The etch step (*Ge)3Ge(CH3) + HF(g) → (*Ge)2GeF(CH3) + *GeH (HF breaking the Ge-Ge back bond) on Ge(111), with one H on each top Ge atom (1.25 nm² cell) was studied in r2SCAN+rVV10, where its length of the new Ge-F bond in the product equals 1.78 Å and its length of the new Ge-H bond in the product equals 1.53 Å.